Computed values

A Se substitutional on Te (Se_Te) in LaYBiTe (space group R3m, No. 160) (1 of 7 replaced) was studied in optB88-vdW, where its density of states within about 0.4 eV of the Fermi level equals 0.510 states/eV per atom.